Al₂Cu₃Ag₂ in #12, -1% uniaxial strain parallel to [001]
functional: PBEsol
near-Fermi-level density of states (DOS, window half-width ≈ 0.2 eV): 0.265 states/eV per atom
strain-induced change in total energy: 0.204 meV/atom
axial stress under uniaxial loading (tensile positive): -0.440 GPa

WSbO₄ in #30
functional: HSE06
formation energy: -1.56 eV per atom

ordered Pb₂GeSe₀.₅Te₂.₅ in #156
functional: PET-OMat-S (machine-learned potential)
lowest q = 0 optical phonon frequency ν_opt (minus sign if imaginary): 11.74 1/cm

BiIn₂SbS₂ in #8
functional: r²SCAN+rVV10
CBM effective mass: 0.17 m_0

Ba₂RbO₆At in #148
functional: HSE06
theoretical smallest valence-to-conduction band gap at the same k-point: 3.604 eV
reciprocal of the direction-averaged inverse hole effective mass: 1.918 m_0

Ag3TiAl4 in P4/mmm
functional: HSE06
theoretical electronic band gap: 0.00 eV

TlPS₂Se₂ in #5, in the InPS₂Se₂ lattice
functional: B1WC
theoretical electronic band gap: 1.79 eV

Ca6Pd2SbAu3 in Immm
functional: r²SCAN+D3(BJ)
atomic volume: 23.1 A^3/atom

MgPtPdSi in Pmmm
functional: r2SCAN
atomic volume: 14.5 A^3/atom

IrCuAl2 in Fm-3m
functional: PBEsol
bulk modulus: 185 GPa

Zr₂CSb in #194
functional: PBEsol
atomic volume: 17.5 A^3/atom

Cd3Pt4Hg in I4/mmm
functional: HSE06
remark: without LO-TO splitting
ω_max(Γ): 170 1/cm

TiSe3 in P21/m, +2.4% shear strain between [010] and [100]
functional: GFN1-xTB (tight binding)
remark: doubtful
near-Fermi-level density of states (DOS, window half-width ≈ 0.2 eV): 0.214 states/eV per atom
strain-induced change in total energy: 0.604 meV/atom
shear component of the stress tensor: 0.418 GPa

CuBaPF in #129
functional: r2SCAN
atomic volume: 19.3 A^3/atom

SnZr₂S₂Se₄ in #156, +1.2% uniaxial strain parallel to [112̄0]
functional: r²SCAN+D3(BJ)
atomic volume: 24.9 A^3/atom

Mg₃N₂ (magnesium nitride) in #167
functional: DD-PBE0
theoretical smallest valence-to-conduction band gap at the same k-point: 2.394 eV
measured: Mg3N2 (anti-bixbyite, Ia-3): band gap 2.8 eV

NbVRuC in P-6m2
functional: r2SCAN
density: 8.489 g/cm^3
mean nearest-neighbor separation: 2.231 Å
lattice constant a: 2.962 Å
lattice parameter c: 13.23 Å
average nearest-neighbor distance at the 3-coordinate V site: 2.020 Å

MgAgCl3 in P-31m, +2.4% biaxial strain in the (11-20) plane, other dimensions held
functional: r²SCAN+D4+SOC
theoretical electronic band gap: 3.56 eV

Ti2GeO in R3m
functional: HSE06
atomic volume: 12.6 A^3/atom

Mg2Zn2SeTe3 in P-4m2
functional: LDA
bulk modulus: 49 GPa

LuIn2Ga2N5 in Imm2
functional: PET-MAD-S 1.6+D3(BJ) (machine-learned potential)
remark: without LO-TO splitting
ω_max(Γ): 659 1/cm

LaHO₂ in #11
functional: HSE12s
theoretical smallest valence-to-conduction band gap at the same k-point: 5.854 eV

MoCrSi₄C₆ in #156
functional: r2SCAN
remark: without LO-TO splitting
ω_max(Γ): 813 1/cm

Ga₂AgCuPt₄ in #65
functional: r2SCAN
remark: doubtful: the cell and its end members may not have kept one structure
ΔH_mix relative to Pt₂CuGa (I4/mmm) and Pt₂AgGa (I4/mmm): 11.06 meV/atom

RuTa in #62
functional: r2SCAN
electrical resistivity at 300 K: 52.5 micro-ohm cm

TiVSiC₃ in #156, 3 GPa
functional: PBEsol
atomic volume: 11.3 A^3/atom

Ga₂AlB₂P₅ in #160, 1.5 GPa
functional: vdW-DF2
theoretical smallest valence-to-conduction band gap at the same k-point: 1.374 eV

ZnSnS₂ in #160, +0.75% biaxial strain parallel to (0001)
functional: r²SCAN+rVV10
atomic volume: 24.5 A^3/atom

TaScCa₂O₆ in #123
functional: PBEsol
remark: without LO-TO splitting
ω_max(Γ): 882 1/cm

Co₄Fe₃Ge in #123
functional: HSE06
total magnetic moment per atom: 2.00 μB per atom

Sn₂Pd₅La in #139
functional: LAK
near-Fermi-level density of states (DOS, window half-width ≈ 0.4 eV): 0.293 states/eV per atom

ordered SnS₀.₅Se₁.₅ in #2
functional: MS1
remark: doubtful: it includes the strain energy of another functional's geometry
formation energy: -0.34 eV per atom